DFT results

Calculations on Ag9 Ga1 Sn2 in #164 with MS2 (remark: doubtful: it includes the strain energy of another functional's geometry) yield a formation energy referenced to the Pm-3m phases of Ag3Ga and Ag3Sn of 11.44 meV/atom.